{"formula": "Pd5Pt6Cu", "sg": "Immm", "xc": "r2SCAN", "Im ε_inter at ħω = 0.5 eV": 163, "Im ε_inter at ħω = 0.75 eV": 79, "Im ε_inter at ħω = 1 eV": 51, "Im ε_inter at ħω = 1.25 eV": 38, "Im ε_inter at ħω = 1.5 eV": 30, "Im ε_inter at ħω = 2 eV": 19}